PBEsol predicts that Sn3Ge12Pb [P3m1] (-1% uniaxial strain along [11-20]) has an E(ε) − E(0) of 0.534 meV/atom and a σ_uniaxial (tensile > 0) of -0.639 GPa.
PBEsol predicts that ordered GaTe0.5Se0.5 [Ima2] (+3% biaxial strain in the (001) plane, other dimensions held) has an E(ε) − E(0) of 10.12 meV/atom and an average in-plane stress (σ_xx + σ_yy)/2 (tensile > 0) of 2.107 GPa.
rev-vdW-DF2 gives GeAs2Te4 [R-3m] (+2% uniaxial strain along [11-20], other dimensions held) an E(ε) − E(0) of 3.162 meV/atom and a σ_uniaxial (tensile > 0) of 1.808 GPa.
PBEsol gives Ga4CaO7 [C2/c] (+3% shear strain between [100] and [010]) an E(ε) − E(0) of 0.778 meV/atom and a τ_shear of 0.610 GPa.
PBEsol+D3(BJ) gives SiC2N4 [Pn-3m] (+2% biaxial strain in the (001) plane) an E(ε) − E(0) of -0.489 meV/atom and an average in-plane stress (σ_xx + σ_yy)/2 (tensile > 0) of -0.234 GPa.
LAK gives Al4CO4 [Cmc21] (+2% biaxial strain in the (001) plane, other dimensions held) an E(ε) − E(0) of 9.855 meV/atom and an average in-plane stress (σ_xx + σ_yy)/2 (tensile > 0) of 6.399 GPa.
SevenNet-l3i5+D3(BJ) (machine-learned potential) gives NbCa2N3 [C2/c] (-1% biaxial strain in the (010) plane) an E(ε) − E(0) of 1.479 meV/atom and an average in-plane stress (σ_xx + σ_yy)/2 (tensile > 0) of -1.544 GPa.
PET-OMAD-S (machine-learned potential) gives Nb5Se4 [I4/m] (+1.5% uniaxial strain along [100]) an E(ε) − E(0) of 1.318 meV/atom and a σ_uniaxial (tensile > 0) of 1.538 GPa.
MACE-MPA-0 (machine-learned potential) predicts that Rb4SiO4 [P-1] (-3% uniaxial strain along [100]) has an E(ε) − E(0) of 2.906 meV/atom and a σ_uniaxial (tensile > 0) of -1.492 GPa.
PBEsol gives SnZnCu2Se4 [I-42m] (+6.75% shear strain between [110] and [001]) an E(ε) − E(0) of 11.32 meV/atom and a τ_shear of 2.362 GPa.
rigid-ion Morse (force field) predicts that tetragonal TiSrO3 (+0.75% biaxial strain in the (110) plane) (remark: doubtful) has an E(ε) − E(0) of 1.059 meV/atom and an average in-plane stress (σ_xx + σ_yy)/2 (tensile > 0) of 1.861 GPa.
PBEsol predicts that PbFCl-type CaFCl (+2.4% biaxial strain in the (001) plane) has an E(ε) − E(0) of 4.603 meV/atom and an average in-plane stress (σ_xx + σ_yy)/2 (tensile > 0) of 1.789 GPa.
PBEsol gives HgSb2SeSCl2 [Cm] (+1% biaxial strain in the (100) plane) an E(ε) − E(0) of 0.378 meV/atom and an average in-plane stress (σ_xx + σ_yy)/2 (tensile > 0) of 0.357 GPa.
HSE06 predicts that MoMn2Al5 [I4/mmm] (-4.5% uniaxial strain along [100], other dimensions held) (remark: doubtful) has an E(ε) − E(0) of 20.19 meV/atom and a σ_uniaxial (tensile > 0) of -9.889 GPa.
r²SCAN+D3(BJ) gives TiZrHf4S2Se10 [P1] (+2% biaxial strain in the (001) plane) an E(ε) − E(0) of 4.810 meV/atom and an average in-plane stress (σ_xx + σ_yy)/2 (tensile > 0) of 1.608 GPa.
MACE-MPA-0+D3(BJ) (machine-learned potential) predicts that SiP2O6F2 [P-3] (+1.5% biaxial strain in the (0001) plane, other dimensions held) has an E(ε) − E(0) of 2.198 meV/atom and an average in-plane stress (σ_xx + σ_yy)/2 (tensile > 0) of 1.881 GPa.
SevenNet-0 (machine-learned potential) predicts that Al2Ni4IrRuC [P4/mmm] (+2.4% uniaxial strain along [110]) has an E(ε) − E(0) of 3.451 meV/atom and a σ_uniaxial (tensile > 0) of 3.816 GPa.
r²SCAN+rVV10 predicts that InB3N2P2 [Pmm2] (-1.5% biaxial strain in the (010) plane) has an E(ε) − E(0) of 12.58 meV/atom and an average in-plane stress (σ_xx + σ_yy)/2 (tensile > 0) of -9.658 GPa.
MEAM (force field) predicts that SiC [P3m1] (+2% biaxial strain in the (11-20) plane) has an E(ε) − E(0) of 12.15 meV/atom and an average in-plane stress (σ_xx + σ_yy)/2 (tensile > 0) of 9.217 GPa.
r2SCAN gives TaSnO3 [C2] (+1.6% biaxial strain in the (100) plane) an E(ε) − E(0) of 2.351 meV/atom and an average in-plane stress (σ_xx + σ_yy)/2 (tensile > 0) of 1.623 GPa.
LDA predicts that L10 PtCo [P4/mmm] (-2.25% biaxial strain in the (001) plane, other dimensions held) (remark: doubtful) has an E(ε) − E(0) of 28.78 meV/atom.
PBEsol gives Sn2La2O7 [Fd-3m] (-1.5% uniaxial strain along [110]) an E(ε) − E(0) of 2.264 meV/atom and a σ_uniaxial (tensile > 0) of -3.315 GPa.
PBEsol predicts that Al5LiIr6 [Cmmm] (+0.5% uniaxial strain along [001]) (remark: doubtful) has an E(ε) − E(0) of 0.297 meV/atom.
PET-OMAD-S (machine-learned potential) gives In3B2SbAs4 [Imm2] (-3.6% uniaxial strain along [100], other dimensions held) an E(ε) − E(0) of 9.639 meV/atom and a σ_uniaxial (tensile > 0) of -3.816 GPa.